First-principles data

DFT-r2SCAN predicts that MgAl3 in P4/mmm has a bulk modulus K of 73 GPa.
DFT-r2SCAN predicts that Ni2GeO4 (nickel germanate) in Fd-3m (temperature: 300) has a 4ph scattering rate Γ_4ph normalised by the total rate for heat-carrying modes at room temperature (BTE with r2SCAN force constants) of 2.8 % and a phonon mean free path at 50% cumulative lattice thermal conductivity at room temperature (BTE, r2SCAN) of 168.7 nm.
DFT-r2SCAN predicts that ThMgNi4 in F-43m has a principal plasma energy ratio ħω_p,mid/ħω_p,max of 1, a solar-weighted absorptance of a planar surface of 42 %, a T_vis (daylight, 10 nm thick film) of 23 %, a localized surface plasmon resonance quality factor −ε1/ε2 at 633 nm of 0.00, a reflectance at 633 nm of 54 % and a reflectance contrast between polarisations at 633 nm of 0 points.
DFT-r2SCAN predicts that ZnBe4Se5 in I-4m2 has a r2SCAN-calculated ε_inf of 5.73.
DFT-r2SCAN predicts that CsCuScTe3 in Cmcm has a principal plasma energy ratio ħω_p,mid/ħω_p,max of 0.84, a solar-weighted absorptance of a planar surface of 69 %, a localized surface plasmon resonance quality factor −ε1/ε2 at 1550 nm of 0.86, a reflectance at 1550 nm of 59 % and a reflectance contrast between polarisations at 1550 nm of 56 points.
r²SCAN+rVV10 gives La3RuON4 in I4/mcm a density of 7.27 g/cm3, a ΔE vs. competing phases of 78 meV per atom, a crystal binding energy relative to isolated atoms of 6.12 eV per atom and a density of states at the Fermi energy of 0.40 per eV per atom.
the Boltzmann equation for a metal (r²SCAN, scaled by Ziman's formula, with PBEsol's spin-orbit correction) predicts that PtCu7 in Fm-3m (spin-orbit: if heavy) has an electrical resistivity due to phonon scattering at 77 K in the Ziman approximation, using r2SCAN with any correction for spin-orbit interaction of 0.56 uOhm cm.
DFT-r2SCAN predicts that the (110) facet of WP (tungsten phosphide) in P42mc has a work function φ of 4.68 eV.
DFT-r2SCAN predicts that GaAl2P3 in Cc has a density of 2.93 g/cm3, a ΔE vs. competing phases of 3 meV per atom and a crystal binding energy relative to isolated atoms of 4.03 eV per atom.
r²SCAN+rVV10 gives Ca2AlVO6 in P21/c an E_f of -3.20 eV per atom.
G0W0@r²SCAN gives Ag2HgZn2 in R-3m a hot-electron lifetime at 2 eV (G0W0) of 16.7 fs, a hot-electron inelastic mean free path at 2 eV calculated with G0W0 of 18.2 nm, a hot-electron inelastic mean free path at 5 eV calculated with G0W0 of 4.8 nm, a G0W0 quasiparticle lifetime of holes 2 eV below the Fermi level of 13.1 fs and a hole λ_inel (2 eV, G₀W₀) of 15.7 nm.
DFT-r2SCAN gives Dy4MgRu in F-43m a mean imaginary relative permittivity ε″ due to interband transitions in the 800–2500 nm range of 40.5, an average 700–1350 nm optical absorption per particle volume for a small spherical nanoparticle in water of 5.4 μm² per μm³ and an average 400–700 nm optical absorption per particle volume for a small spherical nanoparticle in water of 14.5 μm² per μm³.
TASK predicts that GaSiAsSe in R3m has an excess of the minimum direct energy gap over Eg (DFT, TASK functional) of 0.96 eV.
r²SCAN+rVV10 gives TlCuSe4 in P212121 an E_f of -0.16 eV per atom.
r²SCAN+U gives Rb2NiF5 in P4/mmm a shear elastic modulus of 16 GPa and a Young's modulus E of 41 GPa.
r²SCAN+rVV10 predicts that MgSb2 in P21/c has a density of 4.20 g/cm3, a ΔE vs. competing phases of 76 meV per atom and a crystal binding energy relative to isolated atoms of 2.67 eV per atom.
DFT-HSE06 gives InGa2AlAs4 in I-42m a volume of 24.2 Å³/atom.
r²SCAN+rVV10 gives InS in P-3m1 a density of 4.63 g/cm3, a ΔE vs. competing phases of 20 meV per atom and a crystal binding energy relative to isolated atoms of 3.55 eV per atom. In the lab, InS (Pnnm) shows a density of 5.18 g/cm³.
DFT-r2SCAN predicts that the (010) surface of CsCo4As4 in Cmmm (no spin) has a surface energy γ of 0.22 J m-2.
DFT-PBEsol predicts that NiZnGa4 in P4/mmm has a shear elastic modulus of 31 GPa and a Young's modulus E of 83 GPa.
Boltzmann equation in PET-MAD, on a structure that the potential relaxed and DFT didn't predicts that Ca2Pt3O8 in R-3m (temperature: 300) has a mean LTC at room temperature (phonon Boltzmann equation, machine-learned force field) of 22.57 W m⁻¹ K⁻¹, a lattice thermal conductivity (LTC) along the highest-LTC direction, MLFF-based BTE, 300 K of 26.73 W m⁻¹ K⁻¹, a smallest eigenvalue of κ_lat (ML potential, phonon BTE, T = 300 K) of 14.25 W m⁻¹ K⁻¹, an anisotropy factor κ_lat(max)/κ_lat(min) at room temperature from the BTE with MLIP force constants of 1.88, an orientation-averaged phonon thermal conductivity at room temperature excluding phonon-isotope scattering (BTE with MLIP force constants) of 22.80 W m⁻¹ K⁻¹ and a mean ratio of phonon linewidth to phonon frequency at room temperature from the Boltzmann equation with MLIP force constants of 0.75 %.
r²SCAN, averaged at 300 K, over all directions predicts that Cd4SeS3 in I-42m has an average hole effective mass of 0.87 m_e.
DFT-r2SCAN gives Mn2TiO6 in P-31m (remark: the magnetic order is undecided) a net magnetization of 0.67 μ_B/atom.
DFT-r2SCAN predicts that HfReC2 in P63/mmc has a volume of 11.1 Å³/atom.
r²SCAN, of the electrons alone, at long wavelengths predicts that ThZr2GeO8 in Cm has a birefringence of 0.095 and an index of refraction of 2.131.
DFT-r2SCAN gives EuZnGaSi5As2 in P-3m1 a volume of 21.4 Å³/atom.
DFT-r2SCAN predicts that Bi5Ga4O11 in Pmc21 (wavelength: 555, thickness: 200) has a minimum ħω_p over polarizations of 0.04 eV, a principal plasma energy ratio ħω_p,mid/ħω_p,max of 0.99, a transparency bandwidth above the lowest plasmon energy of 0.02 eV, a reflectance at 555 nm of 21 %, a localized surface plasmon resonance quality factor −ε1/ε2 at 555 nm of 0.00 and a CIE L* of 54.
DFT-r2SCAN predicts that Al2SnTe in I-42d has a shear elastic modulus of 26 GPa and a Young's modulus E of 66 GPa.
r²SCAN, of the electrons alone, at long wavelengths predicts that SrZn2O3 in Imm2 has a birefringence of 0.014 and an index of refraction of 1.985.
DFT-r2SCAN predicts that the (01-12) facet of Hf2IrAl3 in R-3m has a surface energy γ of 2.14 J m-2.
DFT-r2SCAN predicts that Ag5Te4 in Pmm2 has a root-mean-square band velocity at EF of 4.88 10⁵ m/s, an ωp,a of 3.78 eV, a plasma energy along the b direction of 3.93 eV and a plasma frequency along the c axis of 2.71 eV.
DFT-r2SCAN gives NaSr2Ge2 in P4/mbm a ρλ product of 33.8 10⁻¹⁶ Ω m², a ρ0λ along the optimal transport axis of 23.3 10⁻¹⁶ Ω m², a product of bulk resistivity and mean free path along the least favourable axis of 43.7 10⁻¹⁶ Ω m² and a transport spin polarization (negative if minority spins dominate) of 0.00 %.